First-principles data

| crystal | symmetry | theory | magnetic moment [μB/atom] |
|---|---|---|---|
| rhombohedral MnLiCl3 | R-3 | WC | 1.00 |